Q: What does r²SCAN give for an In atom (with a share of the trapped electrons; neighbours O at 2.18, 2.24 and 2.40 Å; nearest metal Ga at 2.77 Å; 2.56 Å from the defect) at an O vacancy holding one H (charge -1; as H on metal; the missing O was bonded to 1 In, 1 Ga and 1 Zn; nearest metals Ga at 1.8 Å, Zn at 2.1 Å, In at 2.6 Å, Zn at 2.7 Å and Zn at 3.3 Å) in InGaZnO4 with an amorphous structure (remark: not checked against measurements; a learned potential made the glass; it may ionize in a larger cell; metals trap two of the electrons, and in HSE06 such forms are almost never as stable as charge +1; includes a lasting rearrangement of the glass; without the cell's charged background, about 0.2 eV higher per unit of positive charge; with the core hole its sign may differ)?
A: The ΔEB(In 1s, initial state) with respect to the pristine-film In average is 0.43 eV and the In 1s binding energy shift in the initial-state approximation, relative to the same atom without the defect is 0.36 eV.